Computed values

Calculations on the (010) surface of CoPd2Ni3 (Amm2, orthorhombic) (7.5 Å film) with MACE-MPA-0 (machine-learned potential) yield a γ_surf of 1.9 J/m2.
With PET-OMAD-S (machine-learned potential), we obtain for the (100) surface of W3Mo2 (C2/m, monoclinic) (3.5 Å film) a γ_surf of 3.5 J/m2.
With GGA-PBE, we obtain for the (110) surface of TaReSi4 (C2/m, monoclinic) (9.0 Å film) a γ_surf of 1.8 J/m2.
With PBE+D3, we obtain for the (010) surface of Cu2SnS3 (Cc) (17.2 Å film) (remark: doubtful: it includes the strain energy of another functional's geometry) a γ_surf of 0.7 J/m2.
Calculations on the (111) surface of cubic BaCl2 (8.5 Å film) with GGA-PBEsol yield a γ_surf of 0.2 J/m2.
With GGA-PBE, we obtain for the (100) surface of tetragonal MoO2 (4.7 Å film) (remark: doubtful: the cells may be in different spin or electronic states, so their differences needn't come from the stated change) a γ_surf of 1.2 J/m2.
Calculations on the (0001) surface of ScCd3 (P63/mmc, hexagonal) (7.4 Å film) with GGA-PBEsol (remark: doubtful: it includes the strain energy of another functional's geometry) yield a γ_surf of 1.0 J/m2.
With DFT-LDA, we obtain for the (11-20) surface of Zn2SeTe (P3m1, trigonal) (4.1 Å film) a γ_surf of 0.3 J/m2.
Calculations on the (111) surface of AuSn2 (Fm-3m, cubic) (15.4 Å film) with WC (remark: doubtful: it includes the strain energy of another functional's geometry) yield a γ_surf of 0.5 J/m2.
With PET-OMAD-S (machine-learned potential), we obtain for the (001) surface of θ-Al2O3 (C2/m) (16.4 Å film) a γ_surf of 1.7 J/m2. In the lab, Al2O3 (phase not stated) shows a mean surface energy of 0.905 J/m² (face).
With GGA-PBE, we obtain for the (11-20) surface of ZnHgSSe (P3m1, trigonal) (6.2 Å film) a γ_surf of 0.2 J/m2.
With GGA-PBEsol, we obtain for the (100) surface of LiBiSeTe (Pmn21, orthorhombic) (8.9 Å film) a γ_surf of 0.3 J/m2.
With SevenNet-0 (machine-learned potential), we obtain for the (001) surface of Nb3N5 (Cmcm) (5.2 Å film) a γ_surf of 1.2 J/m2.
Calculations on the (001) surface of IrPt4 (I4/m, tetragonal) (3.9 Å film) with DFT-LDA (remark: doubtful: it includes the strain energy of another functional's geometry) yield a γ_surf of 2.9 J/m2.
With GGA-PBEsol, we obtain for the (11-20) surface of greenockite (CdS) (8.3 Å film) a γ_surf of 0.4 J/m2.
Calculations on the (001) surface of HfZrO4 (P21) (10.4 Å film) with GGA-PBE (remark: doubtful: it includes the strain energy of another functional's geometry) yield a γ_surf of 2.2 J/m2.